Simulation summary

Bi2S3 (R-3m, no. 166); LDA (remark: doubtful: it includes the strain energy of another functional's geometry); formation energy per atom 0.00 eV per atom [measured: Bi2S3 (bismuthinite, Pnma): formation enthalpy = -143.1 kJ/mol]
orthorhombic KCNS; vdW-DF; formation energy per atom -0.66 eV per atom [measured: formation enthalpy = -200.2 kJ/mol (298 K)]
LuPtCd2 (P4/mmm); PET-OMat-S (machine-learned potential); formation energy per atom -0.50 eV per atom
CuMgO2 (P-6m2); SevenNet-0 (machine-learned potential) (remark: doubtful: it includes the strain energy of another functional's geometry); formation energy per atom -1.33 eV per atom
In3AlP2Bi2 (R3m, no. 160); SevenNet-l3i5 (machine-learned potential); formation energy per atom -0.03 eV per atom
Pb4Al2TaNbO12 (I4/mmm); MACE-MPA-0 (machine-learned potential); formation energy per atom -2.29 eV per atom
V3Al3N8 (Pm, no. 6); PBE (remark: doubtful: it includes the strain energy of another functional's geometry); formation energy per atom -0.79 eV per atom
CuMn2As2O8 (P2_1/c, no. 14); PBE+U; formation energy per atom -1.75 eV per atom
ordered Sn0.4Ge0.6Te (C2/m, no. 12); PBE+rVV10L (remark: doubtful: it includes the strain energy of another functional's geometry); formation energy per atom -0.17 eV per atom
Eu14Ga3As9P3 (R3); PBE+U; formation energy per atom -1.03 eV per atom
MoCu (R-3m); PBE; formation energy per atom 0.34 eV per atom
RuMo2Pd (P4/mmm); PET-OMat-S (machine-learned potential); formation energy per atom 0.23 eV per atom
ReMoS4 (P-6m2, no. 187); LAK (remark: doubtful: it includes the strain energy of another functional's geometry); formation energy per atom -0.64 eV per atom
InB3N2P2 (Cm, no. 8); r²SCAN+D3(BJ); formation energy per atom -0.19 eV per atom
RuZrGe2Si2 (C2, no. 5); PBEsol; formation energy per atom -0.37 eV per atom
orthorhombic perovskite InLaO3; optB88-vdW (remark: doubtful: it includes the strain energy of another functional's geometry); formation energy per atom -2.79 eV per atom
ZrSiGe2 (Pmm2); MACE-MPA-0 (machine-learned potential); formation energy per atom 0.18 eV per atom
Sn3HfO8 (Immm, no. 71); PBE; formation energy per atom -2.05 eV per atom
SnMnTi (P321, no. 150); PBE; formation energy per atom -0.09 eV per atom
Au3InS2 (Pmma, no. 51); PBEsol; formation energy per atom 0.02 eV per atom
Mo2Zr3HfN6 (P-3m1, no. 164); r²SCAN (remark: doubtful: it includes the strain energy of another functional's geometry); formation energy per atom -1.17 eV per atom
YIn3O6 (R3); LDA; formation energy per atom -2.42 eV per atom
ordered Hf0.5Ti0.5Se2 (C2/m, no. 12); PBE+D3(BJ); formation energy per atom -1.21 eV per atom
GaCa2SbO6 (P4/mmm, no. 123); PBE; formation energy per atom -2.07 eV per atom